Computed values

When the etch step (*Ge)3GeH + H2O(g) + NH3(g) → (*Ge)3Ge(OH) + H2(g) + NH3(g) (H2O replacing H, with NH3 as the proton's relay) on Ge(111), with one H on each top Ge atom (1.25 nm² cell) is calculated with transition-state theory on HSE06-D3(BJ)//r2SCAN+rVV10 with a ωB97M-V cluster correction (remark: r2SCAN+rVV10 missed its lab check on barriers), the log10 of the rate constant of crossing the barrier in s⁻¹ (from the adsorbed state, 25 °C) is -16.0, the log10 of the rate constant of crossing the barrier in s⁻¹ (from the adsorbed state, 250 °C) is -4.7 and the log10 of the rate constant of crossing the barrier in s⁻¹ (from the adsorbed state, 600 °C) is 1.3.
We ran transition-state theory on HSE06-D3(BJ)//r2SCAN+rVV10 on the reaction H* + H* → H2(g) (recombinative desorption) at an atom of a step's edge and a top atom bonded to it (Si-H and C-H) on 4H-SiC(000-1) with bilayer steps and an adsorbed H layer (2.62 nm² simulation cell) (remark: r2SCAN+rVV10 missed its lab check on barriers) and found that its log10 of the rate constant of crossing the barrier in s⁻¹ (1100 °C) is 1.3, its log10 of the rate constant of crossing the barrier in s⁻¹ (1350 °C) is 3.2 and its log10 of the rate constant of crossing the barrier in s⁻¹ (1600 °C) is 4.6.
When the reaction SiH2Cl2(g) → SiHCl2* + H* (dissociative adsorption; SiHCl2 goes to the Si adatom and H to the Si rest atom) at an adatom and the nearest rest atom (bare Si and bare Si) on clean Si(111) 2×2 surface with Si adatoms (1.54 nm² simulation cell) is calculated with transition-state theory on HSE06-D3(BJ)//r2SCAN+rVV10 (remark: r2SCAN+rVV10 missed its lab check on barriers), the log10 of the rate constant of crossing the barrier in s⁻¹ (from the adsorbed state, 800 °C) is 9.6 and the log10 of the rate constant of crossing the barrier in s⁻¹ (from the adsorbed state, 1000 °C) is 10.0.
We ran transition-state theory on rev-vdW-DF2//r2SCAN+rVV10 on the reaction H* + H* → H2(g) (recombinative desorption) at the two atoms of one dimer (Ge-H and Ge-H) on Ge monolayer on Si(001)-(2×1), bare except at the reaction site (2.36 nm² simulation cell) (remark: r2SCAN+rVV10 missed its lab check on barriers; a higher saddle may lie on the way; other bonds change too; the surface rearranged as it relaxed) and found that its log10 of the rate constant of crossing the barrier in s⁻¹ (400 °C) is 0.8, its log10 of the rate constant of crossing the barrier in s⁻¹ (600 °C) is 3.8, its log10 of the rate constant of crossing the barrier in s⁻¹ (800 °C) is 5.7 and its log10 of the rate constant of crossing the barrier in s⁻¹ (1000 °C) is 6.9.
When the reaction O-SiCl3* + H2O + H2O → O-SiCl2(OH)* + HCl + H2O (co-reactant's ligand exchange; following O-H* + SiCl4 → O-SiCl3* + HCl; the grafted Si is bonded to one O of the surface) on silanol-terminated SiO2(101) in the α-cristobalite structure, α_OH = 4.9 OH/nm² (single silanols only) (1.63 nm² simulation cell) is calculated with transition-state theory on rev-vdW-DF2//r2SCAN+rVV10 (remark: r2SCAN+rVV10 missed its lab check on barriers; a higher saddle may lie on the way; the products lie above the transition state), the log10 of the rate constant of crossing the barrier in s⁻¹ (from the adsorbed state, 100 °C) is 4.2, the log10 of the rate constant of crossing the barrier in s⁻¹ (from the adsorbed state, 200 °C) is 5.7, the log10 of the rate constant of crossing the barrier in s⁻¹ (from the adsorbed state, 300 °C) is 6.7 and the log10 of the rate constant of crossing the barrier in s⁻¹ (from the adsorbed state, 400 °C) is 7.4.
We ran transition-state theory on rev-vdW-DF2//r2SCAN+rVV10 on the reaction Cl* + H* → HCl(g) (recombinative desorption) at the two atoms of one dimer (Si-Cl and Si-H) on otherwise clean Si(001)-2×1, with one Sb atom in the nearest like top site that isn't bonded to the site (2.36 nm² cell) (remark: r2SCAN+rVV10 missed its lab check on barriers; the products lie above the transition state; the saddle may be that of another motion) and found that its log10 of the rate constant of crossing the barrier in s⁻¹ (400 °C) is -3.7, its log10 of the rate constant of crossing the barrier in s⁻¹ (600 °C) is 0.5, its log10 of the rate constant of crossing the barrier in s⁻¹ (800 °C) is 3.2 and its log10 of the rate constant of crossing the barrier in s⁻¹ (1000 °C) is 5.0.
We ran transition-state theory on rev-vdW-DF2//r2SCAN+rVV10 on the etch step *Ga + *OH + HCl(g) + H2O(g) → *Ga-Cl + H2O(g) + H2O(g) (HCl turning OH into H2O, with H2O as the proton's relay) on slab of GaN(10-10) with one OH adsorbed at each top-layer Ga site and one H at each top-layer N site (lateral cell size: 0.99 nm²) (remark: not checked against measurements; the products lie above the transition state) and found that its log10 of the rate constant of crossing the barrier in s⁻¹ (from an intermediate, 25 °C) is 7.5, its log10 of the rate constant of crossing the barrier in s⁻¹ (from an intermediate, 250 °C) is 10.0 and its log10 of the rate constant of crossing the barrier in s⁻¹ (from an intermediate, 600 °C) is 11.4.
When the reaction N (adatom) + As (top layer) → N (top layer) + As (adatom) (an adatom's exchange into the top layer) on clean InAs(110) (1.57 nm² cell) is calculated with transition-state theory on r2SCAN+rVV10 (remark: not checked against measurements), the log10 of the rate constant of crossing the barrier in s⁻¹ (from an intermediate, 400 °C) is 4.6, the log10 of the rate constant of crossing the barrier in s⁻¹ (from an intermediate, 550 °C) is 6.1 and the log10 of the rate constant of crossing the barrier in s⁻¹ (from an intermediate, 700 °C) is 7.1.
We ran transition-state theory on r2SCAN+rVV10 on the reaction WF5* → WF4* + F* (further dissociation; following WF6 → WF5* + F*; the grafted W is bonded to three Ru of the surface) on Ru(0001) clean surface (1.01 nm² simulation cell) (remark: not checked against measurements) and found that its log10 of the rate constant of crossing the barrier in s⁻¹ (100 °C) is 10.1, its log10 of the rate constant of crossing the barrier in s⁻¹ (200 °C) is 10.7, its log10 of the rate constant of crossing the barrier in s⁻¹ (300 °C) is 11.2 and its log10 of the rate constant of crossing the barrier in s⁻¹ (400 °C) is 11.5.
We ran transition-state theory on RPBE//r2SCAN+rVV10 on the reaction O-H* + O-InMe2* → (O)2InMe* + CH4 (later ligand exchange; following O-H* + InMe3 → O-InMe2* + CH4; the grafted In is bonded to one O and one OH of the surface) on hydroxylated rutile SnO2(110) with 4.7 on-top OH and 4.7 bridging OH per square nanometre (1.29 nm² simulation cell) (remark: r2SCAN+rVV10 missed its lab check on barriers; sensitive to the slab's thickness) and found that its log10 of the rate constant of crossing the barrier in s⁻¹ (100 °C) is -0.2, its log10 of the rate constant of crossing the barrier in s⁻¹ (200 °C) is 2.7, its log10 of the rate constant of crossing the barrier in s⁻¹ (300 °C) is 4.5 and its log10 of the rate constant of crossing the barrier in s⁻¹ (400 °C) is 5.9.
When the reaction H* + H* → H2(g) (recombinative desorption) at neighbouring atoms of two dimers in one row (Ge-H and Ge-H) on otherwise clean Ge(001)-2×1 with one Sb atom as the first atom's dimer partner (2.56 nm² simulation cell) is calculated with transition-state theory on HSE06-D3(BJ)//r2SCAN+rVV10 (remark: r2SCAN+rVV10 missed its lab check on barriers), the log10 of the rate constant of crossing the barrier in s⁻¹ (300 °C) is -1.0, the log10 of the rate constant of crossing the barrier in s⁻¹ (400 °C) is 1.1 and the log10 of the rate constant of crossing the barrier in s⁻¹ (500 °C) is 2.7.
When the reaction Zn (adatom) + Al (top layer) → Zn (top layer) + Al (adatom) (an adatom's exchange into the top layer) on clean (110) face of AlAs (1.36 nm² simulation cell) is calculated with transition-state theory on RPBE//r2SCAN+rVV10 (remark: not checked against measurements), the log10 of the rate constant of crossing the barrier in s⁻¹ (400 °C) is 1.4, the log10 of the rate constant of crossing the barrier in s⁻¹ (550 °C) is 3.5 and the log10 of the rate constant of crossing the barrier in s⁻¹ (700 °C) is 4.9.
We ran transition-state theory on HSE06-D3(BJ)//r2SCAN+rVV10 with a CCSD(T) cluster correction on the etch step (*N)2(*NH)GeF + HF(g) + H2O(g) → (*N)2GeF2···*NH2 + H2O(g) (HF adding across the Ge-N back bond (to *NH), with H2O as the proton's relay; Ge in place of the reacting Si atom) on β-Si3N4(0001) with NH2 and NH coverages of 6.0 and 6.0 nm⁻² (lateral cell size: 1.50 nm²) (remark: r2SCAN+rVV10 missed its lab check on barriers) and found that its log10 of the rate constant of crossing the barrier in s⁻¹ (from the adsorbed state, 25 °C) is -9.4, its log10 of the rate constant of crossing the barrier in s⁻¹ (from the adsorbed state, 250 °C) is -0.3 and its log10 of the rate constant of crossing the barrier in s⁻¹ (from the adsorbed state, 600 °C) is 4.5.
When the ligand transfer O* + NbF5 → O-NbF4* + F*, which hands F to a top Al atom (originally bonded to 3 O) on bare amorphous Al2O3 (1.11 nm² cell) is calculated with transition-state theory on HSE06-D3(BJ)//r2SCAN+rVV10 (remark: not checked against measurements; a higher saddle may lie on the way; a ligand has nearly transferred in the adsorbed state; one patch of a glass that a learned potential made; other bonds change too), the log10 of the rate constant of crossing the barrier in s⁻¹ (from the adsorbed state, 150 °C) is 9.1, the log10 of the rate constant of crossing the barrier in s⁻¹ (from the adsorbed state, 250 °C) is 10.0 and the log10 of the rate constant of crossing the barrier in s⁻¹ (from the adsorbed state, 350 °C) is 10.6.
When the reaction H* + H* → H2(g) (recombinative desorption) at two bonded surface atoms (Ga-H and N-H) on otherwise clean GaN(10-10), with one In atom in the nearest like top site that isn't bonded to the site (1.32 nm² simulation cell) is calculated with transition-state theory on ωB97M-V//r2SCAN+rVV10 (remark: r2SCAN+rVV10 missed its lab check on barriers), the log10 of the rate constant of crossing the barrier in s⁻¹ (700 °C) is 0.2, the log10 of the rate constant of crossing the barrier in s⁻¹ (900 °C) is 2.4 and the log10 of the rate constant of crossing the barrier in s⁻¹ (1100 °C) is 4.1.
When the reaction Si2H6(g) → SiH3* + SiH3* (dissociative adsorption; SiH3 goes to the Si atom and SiH3 to the Ge atom) at the two atoms of one dimer (bare Si and bare Ge) on strained Si0.75Ge0.25(001)-(2×1):H, lattice-matched in plane to Si (−1.0%), with the reaction site excluded from the H coverage (2.36 nm² simulation cell) is calculated with transition-state theory on HSE06-D3(BJ)//r2SCAN+rVV10 (remark: r2SCAN+rVV10 missed its lab check on barriers; one random arrangement of the alloy), the log10 of the rate constant of crossing the barrier in s⁻¹ (from the adsorbed state, 800 °C) is 9.5 and the log10 of the rate constant of crossing the barrier in s⁻¹ (from the adsorbed state, 1000 °C) is 10.0.
We ran transition-state theory on RPBE//r2SCAN+rVV10 on the reaction O-H* + AlMe2(OiPr) → O-AlMe(OiPr)* + CH4 (first ligand exchange) on hydroxylated monoclinic HfO2(-111), with 2.3 terminal OH and 2.3 bridging OH per nm² (1.31 nm² cell) (remark: r2SCAN+rVV10 missed its lab check on barriers) and found that its log10 of the rate constant of crossing the barrier in s⁻¹ (from the adsorbed state, 100 °C) is 7.1, its log10 of the rate constant of crossing the barrier in s⁻¹ (from the adsorbed state, 200 °C) is 8.4, its log10 of the rate constant of crossing the barrier in s⁻¹ (from the adsorbed state, 300 °C) is 9.2 and its log10 of the rate constant of crossing the barrier in s⁻¹ (from the adsorbed state, 400 °C) is 9.8.